First-principles data

Within r2SCAN+rVV10 with PBEsol's Born charges and ε∞, a perovskite BaZrO3 supercell of 8 formula units with 1 Zr replaced by Mg and 1 O removed (lowest-energy arrangement found, stress-free relaxation, SG P4mm, pseudocubic axes chosen so a ≤ b ≤ c, single domain at 0 K with strain fixed) (remark: not checked against measurements; functionals disagree on whether it's polar; its symmetry isn't settled) is found to have an effective k value along c over ±1 MV/cm of 42.9, an electric polarisation induced by a 1 MV/cm field in the less polarisable sense of the c axis of 3.70 μC cm⁻², a capacitive energy density on charging to 1 MV/cm along +c or −c, whichever is dielectrically stiffer of 1.85 J/cm³, a ΔPc at 1 MV/cm (E ∥ c, softer sense) of 3.72 μC cm⁻² and a c-axis energy storage density (ESD) at 1 MV/cm for the softer polarity of 1.85 J/cm³.

a SrTiO3-based perovskite alloy with 6 Ba on the Sr sublattice and 6 Zr on the Ti sublattice per 8 formula units (one special quasirandom structure, relaxed to σ = 0, space group Cm, pseudocubic a ≤ b ≤ c, single-domain, T = 0 K, constant strain) was studied in LDA (remark: not checked against measurements; the cell is polar, so this may be a frozen ferroelectric's response; omits the quantum motion that keeps real SrTiO3 non-polar), where its large-signal εr (E ∥ b, ±1 MV/cm) equals 66.8, its b-axis induced polarization at E = 1 MV/cm (stiffer bias polarity) equals 5.45 μC cm⁻², its b-axis energy storage density (ESD) at 1 MV/cm in the stiffer sense equals 2.67 J/cm³, its electric-field-induced polarisation under 1 MV/cm in the more polarisable sense of the b axis equals 6.21 μC cm⁻² and its charged energy density for a b-axis field of 1 MV/cm with the dielectrically softer polarity equals 3.13 J/cm³.

Within LDA, Mg-substituted perovskite SrZrO3 (1 Mg on Sr sites per 8 formula units) (at zero stress, Pm phase, pseudocubic a ≤ b ≤ c, monodomain, 0 K, strain held fixed) (remark: not checked against measurements) is found to have a large-signal εr (E ∥ b, ±1 MV/cm) of 30.5, a change in polarization along b on applying 1 MV/cm of 2.61 μC cm⁻² and a dielectric energy density at an applied field of 1 MV/cm in the b direction of 1.31 J/cm³.

1 Ti_Mg + 2 Li_Mg in 16-formula-unit rock-salt MgO (lowest-energy arrangement found, stress-free relaxation, SG I4/mmm, pseudocubic axes chosen so a ≤ b ≤ c, single domain at 0 K with strain fixed) was studied in LDA (remark: not checked against measurements; r2SCAN+rVV10 misses the rise in permittivity seen in real (Be,Mg)O films), where its effective k value along c over ±1 MV/cm equals 12.8, its c-axis induced polarization at E = 1 MV/cm equals 1.05 μC cm⁻² and its stored energy density at 1 MV/cm along the c axis equals 0.52 J/cm³.

a rutile TiO2/SnO2 (101) superlattice (1 and 3 cation planes in turn, stress-free, space group Pc, the ideal rutile cell's axes, single domain at 0 K and fixed strain) was studied in r2SCAN+rVV10 with PBEsol's Born charges and ε∞ (remark: this method missed its lab check; undoped rutile TiO2 comes out much too soft), where its cross-plane relative permittivity εr between applied fields of ±1 MV/cm equals 14.5, its out-of-plane ΔP at E = 1 MV/cm equals 1.20 μC cm⁻² and its stored energy density ∫E dP from 0 to 1 MV/cm normal to the layers equals 0.60 J/cm³.

Within LDA, layered perovskite Sr4Ti3O10 (Ruddlesden-Popper type) with Hf occupying 2 of the Ti sites in every 2 formula units (lowest-energy ordering found, stress-free, P21/c symmetry, axes from the undistorted Ruddlesden-Popper structure (a ≤ b), single-domain clamped crystal at 0 K) (remark: the same calculation in r2SCAN+rVV10 missed its lab check; the Ruddlesden-Popper cell can't hold tilts that may lower it) is found to have a large-signal εr (E ∥ b, ±1 MV/cm) of 125, a change in polarization along b on applying 1 MV/cm of 10.97 μC cm⁻² and a dielectric energy density at an applied field of 1 MV/cm in the b direction of 4.65 J/cm³.

a rutile TiO2 supercell (24 formula units) containing 1 oxygen vacancy and 2 In substituting for Ti (lowest-energy configuration found, relaxed to zero stress, space group P1, ideal rutile axes with a ≤ b, single domain at 0 K and constant strain) was studied in LDA (remark: the same calculation in r2SCAN+rVV10 missed its lab check; the rutile cell can't hold a distortion that may lower it; the cell is polar, so this may be a frozen ferroelectric's response; undoped rutile TiO2 comes out much too soft), where its effective k value along c over ±1 MV/cm equals 211, its electric polarisation induced by a 1 MV/cm field in the less polarisable sense of the c axis equals 17.46 μC cm⁻², its capacitive energy density on charging to 1 MV/cm along +c or −c, whichever is dielectrically stiffer equals 8.05 J/cm³, its ΔPc at 1 MV/cm (E ∥ c, softer sense) equals 19.79 μC cm⁻² and its c-axis energy storage density (ESD) at 1 MV/cm for the softer polarity equals 9.52 J/cm³.

Within r2SCAN+rVV10 with PBEsol's Born charges and ε∞, Zr-substituted perovskite PbTiO3 (2 Zr on Ti sites per 8 formula units) (single stress-free SQS, space group P4mm, pseudocubic axes a ≤ b ≤ c, single-domain response at 0 K and constant strain) (remark: this method missed its lab check; functionals give different forms of the perovskite cell; the cell is polar, so this may be a frozen ferroelectric's response) is found to have a large-signal εr (E ∥ b, ±1 MV/cm) of 121, a change in polarization along b on applying 1 MV/cm of 10.61 μC cm⁻² and a dielectric energy density at an applied field of 1 MV/cm in the b direction of 5.20 J/cm³.

anatase TiO2 co-doped with 1 Mg and 1 W on Ti sites per 16 formula units (lowest-energy arrangement found, stress-free, space group Pmm2, ideal anatase cell axes with a ≤ b, single domain at 0 K and fixed strain) was studied in LDA (remark: the same calculation in r2SCAN+rVV10 missed its lab check), where its ΔD/(ε0 ΔE) along a between E = ±1 MV/cm equals 56.1, its induced polarization along the a axis at E = 1 MV/cm equals 4.88 μC cm⁻² and its capacitive energy density at an a-axis electric field of 1 MV/cm equals 2.41 J/cm³.

BaZrO3 perovskite with 2 Gd on Ba sites and 1 barium vacancy per 8 f.u. (energetically lowest arrangement found, zero-stress geometry, Pmm2, pseudocubic a ≤ b ≤ c, monodomain at 0 K, strain-clamped) was studied in PBEsol (remark: not checked against measurements; the cell is polar, so this may be a frozen ferroelectric's response), where its effective k value along c over ±1 MV/cm equals 34.9, its c-axis induced polarization at E = 1 MV/cm equals 3.00 μC cm⁻² and its stored energy density at 1 MV/cm along the c axis equals 1.49 J/cm³.

a BaTiO3–BaZrO3 perovskite superlattice with (110) orientation (3 and 1 cation planes in turn, stress-free, space group Pmm2, pseudocubic axes a ≤ b, single domain at 0 K and fixed strain) was studied in r2SCAN+rVV10 with PBEsol's Born charges and ε∞ (remark: this method missed its lab check; the cell is polar, so this may be a frozen ferroelectric's response), where its cross-plane relative permittivity εr between applied fields of ±1 MV/cm equals 122, its out-of-plane ΔP at E = 1 MV/cm equals 10.75 μC cm⁻² and its stored energy density ∫E dP from 0 to 1 MV/cm normal to the layers equals 4.92 J/cm³.

Within PBEsol, layered perovskite Sr5Ti4O13 (Ruddlesden-Popper type) with Ba occupying 1 of the Sr sites in every 2 formula units (stress-free, space group P1, the ideal Ruddlesden-Popper cell's axes a ≤ b, single domain at 0 K and fixed strain) (remark: the same calculation in r2SCAN+rVV10 missed its lab check; functionals disagree on whether it's polar; seems to include a switch that may be irreversible; the cell is polar, so this may be a frozen ferroelectric's response) is found to have a ΔD/(ε0 ΔE) along a between E = ±1 MV/cm of 201, a polarization change ΔP along a under 1 MV/cm applied in the dielectrically stiffer sense of 12.46 μC cm⁻², a stored energy density at 1 MV/cm along a (stiffer field polarity) of 4.55 J/cm³, a P(1 MV/cm) − P(0) along a in the softer sense of 23.02 μC cm⁻² and a stored energy density at 1 MV/cm along a (softer field polarity) of 4.51 J/cm³.

perovskite BaZrO3 with 1 Na for Ba and 1 F for O in 8 formula units (lowest arrangement found, stress-free, space group Amm2, pseudocubic axes a ≤ b ≤ c, single domain at 0 K and fixed strain) was studied in r2SCAN+rVV10 with PBEsol's Born charges and ε∞ (remark: not checked against measurements), where its large-signal εr (E ∥ b, ±1 MV/cm) equals 63.0, its b-axis induced polarization at E = 1 MV/cm (stiffer bias polarity) equals 4.92 μC cm⁻², its b-axis energy storage density (ESD) at 1 MV/cm in the stiffer sense equals 2.14 J/cm³, its electric-field-induced polarisation under 1 MV/cm in the more polarisable sense of the b axis equals 6.06 μC cm⁻² and its charged energy density for a b-axis field of 1 MV/cm with the dielectrically softer polarity equals 2.42 J/cm³.

Within LDA, the 16-formula-unit anatase TiO2 cell containing 1 substitutional Sc_Ti and 1 interstitial Li_i (lowest-energy arrangement found, stress-free, space group Pmm2, ideal anatase cell axes with a ≤ b, single domain at 0 K and fixed strain) (remark: the same calculation in r2SCAN+rVV10 missed its lab check; the cell is polar, so this may be a frozen ferroelectric's response) is found to have a ΔD/(ε0 ΔE) along a between E = ±1 MV/cm of 61.9, an induced polarization along the a axis at E = 1 MV/cm of 5.39 μC cm⁻² and a capacitive energy density at an a-axis electric field of 1 MV/cm of 2.63 J/cm³.

Within LDA, a rutile TiO2/SnO2 (100) superlattice (period of 7 + 1 cation planes, zero-stress cell, P2/m symmetry, axes of the ideal rutile cell, single domain, constant strain, T = 0 K) (remark: the same calculation in r2SCAN+rVV10 missed its lab check; the rutile cell can't hold a distortion that may lower it; functionals disagree on whether it's polar; undoped rutile TiO2 comes out much too soft) is found to have a cross-plane relative permittivity εr between applied fields of ±1 MV/cm of 67.7, an out-of-plane ΔP at E = 1 MV/cm of 5.90 μC cm⁻² and a stored energy density ∫E dP from 0 to 1 MV/cm normal to the layers of 2.96 J/cm³.

a perovskite SrZrO3 supercell of 8 formula units with 1 Zr replaced by Sc and another 1 by Ta (lowest-energy arrangement found, stress-free relaxation, SG P-1, pseudocubic axes chosen so a ≤ b ≤ c, single domain at 0 K with strain fixed) was studied in r2SCAN+rVV10 with PBEsol's Born charges and ε∞ (remark: not checked against measurements), where its effective k value along c over ±1 MV/cm equals 35.6, its c-axis induced polarization at E = 1 MV/cm equals 3.06 μC cm⁻² and its stored energy density at 1 MV/cm along the c axis equals 1.52 J/cm³.